{"compound": "intermetallic Nb4Co3Ni3Ga2", "space_group": "Pm", "method": "DFT-PBEsol", "formation enthalpy [eV/atom]": -0.3}
{"compound": "Nb6GaSn", "space_group": "Pm-3", "method": "WC", "remark": "doubtful: it includes the strain energy of another functional's geometry", "formation enthalpy [eV/atom]": -0.2}
{"compound": "Sc6PSb5", "space_group": "C2/m", "method": "DFT-HSE06", "remark": "doubtful: it includes the strain energy of another functional's geometry", "formation enthalpy [eV/atom]": -1.2}
{"compound": "ZrMoS2Te2", "space_group": "P3m1", "method": "PET-OMat-S (machine-learned potential)", "remark": "doubtful: it includes the strain energy of another functional's geometry", "formation enthalpy [eV/atom]": -0.7}
{"compound": "TiNi6As (titanium nickel arsenide)", "space_group": "P4/mmm", "method": "DFT-PBEsol", "formation enthalpy [eV/atom]": -0.4}
{"compound": "HgSnSTe", "space_group": "I-4m2", "method": "PET-OMat-S (machine-learned potential)", "formation enthalpy [eV/atom]": -0.1}
{"compound": "Hf2Ti2SSe7", "space_group": "P3m1", "method": "DFT-HSE06", "remark": "doubtful: it includes the strain energy of another functional's geometry", "formation enthalpy [eV/atom]": -1.4}
{"compound": "intermetallic Fe6CoAl", "space_group": "P4/mmm", "method": "DFT-PBEsol", "formation enthalpy [eV/atom]": -0.1}
{"compound": "Mn3In2Si (manganese indium silicide)", "space_group": "Cmmm", "method": "OFR2", "remark": "doubtful: it includes the strain energy of another functional's geometry", "formation enthalpy [eV/atom]": 0.1}
{"compound": "WSnS4", "space_group": "P-6m2", "method": "rev-vdW-DF2", "formation enthalpy [eV/atom]": -0.5}
{"compound": "YInOTe2", "space_group": "P4/nmm", "method": "LAK", "remark": "doubtful: it includes the strain energy of another functional's geometry", "formation enthalpy [eV/atom]": -1.7}
{"compound": "FeNi7B4 (iron nickel boride)", "space_group": "Cmm2", "method": "DFT-r2SCAN", "remark": "doubtful: it includes the strain energy of another functional's geometry", "formation enthalpy [eV/atom]": -0.2}
{"compound": "intermetallic TiMnPd6", "space_group": "P4/mmm", "method": "PET-OMat-S (machine-learned potential)", "formation enthalpy [eV/atom]": -0.5}
{"compound": "ordered W0.5Mo0.5Te2", "space_group": "Amm2", "method": "r2SCAN+rVV10", "formation enthalpy [eV/atom]": -0.2}
{"compound": "intermetallic Sc2PtAl4Sn2", "space_group": "I4/mmm", "method": "OFR2", "remark": "doubtful: it includes the strain energy of another functional's geometry", "formation enthalpy [eV/atom]": -0.6}
{"compound": "YSi2 (yttrium silicide)", "space_group": "Cmcm", "method": "BEEF-vdW", "formation enthalpy [eV/atom]": -0.5}
{"compound": "Ti4N3", "space_group": "I4/mmm", "method": "SevenNet-0 (machine-learned potential)", "formation enthalpy [eV/atom]": -1.6}
{"compound": "intermetallic Pd8Sn2Bi", "space_group": "C2/m", "method": "DFT-PBEsol", "formation enthalpy [eV/atom]": -0.4}
{"compound": "intermetallic Zr6AuBi2", "space_group": "P-62m", "method": "DFT-HSE06", "formation enthalpy [eV/atom]": -0.5}
{"compound": "RuBi2O6 (ruthenium bismuth oxide)", "space_group": "C2/m", "method": "SevenNet-0 (machine-learned potential)", "formation enthalpy [eV/atom]": -1.1}
{"compound": "CIAs", "space_group": "Pmmn", "method": "rev-vdW-DF2", "formation enthalpy [eV/atom]": 1.1}
{"compound": "In4Al2P5As", "space_group": "P3m1", "method": "DFT-r2SCAN", "formation enthalpy [eV/atom]": -0.5}
{"compound": "BaLuTe2F", "space_group": "P4/mmm", "method": "DFT-r2SCAN", "formation enthalpy [eV/atom]": -2.5}
{"compound": "ZnFe3S4", "space_group": "P-43m", "method": "MACE-MPA-0 (machine-learned potential)", "remark": "not the ground state", "formation enthalpy [eV/atom]": -0.2}
{"compound": "MgY2Se4 (magnesium yttrium selenide)", "space_group": "I-4", "method": "PET-OMat-S+D3(BJ) (machine-learned potential)", "formation enthalpy [eV/atom]": -1.4}
{"compound": "intermetallic Pt10SnPb", "space_group": "Pmmm", "method": "r2SCAN+rVV10", "formation enthalpy [eV/atom]": -0.1}
{"compound": "MoZrSnSe6 (molybdenum zirconium tin selenide)", "space_group": "P312", "method": "vdW-DF-cx", "remark": "doubtful: it includes the strain energy of another functional's geometry", "formation enthalpy [eV/atom]": -0.7}
{"compound": "La4Hf2O (lanthanum hafnium oxide)", "space_group": "I4/mmm", "method": "BEEF-vdW", "remark": "doubtful: it includes the strain energy of another functional's geometry", "formation enthalpy [eV/atom]": -0.3}
{"compound": "Ti3Pt12Cu", "space_group": "P4/mmm", "method": "DFT-PBEsol", "formation enthalpy [eV/atom]": -0.7}
{"compound": "Al2GaSb2As", "space_group": "I4mm", "method": "DFT-PBEsol", "formation enthalpy [eV/atom]": 0.0}
{"compound": "Ba2SbVN4", "space_group": "P4mm", "method": "DFT-PBEsol", "formation enthalpy [eV/atom]": -0.6}
{"compound": "Hf3Nb4N7 (hafnium niobium nitride)", "space_group": "C2/m", "method": "DFT-r2SCAN", "formation enthalpy [eV/atom]": -1.5}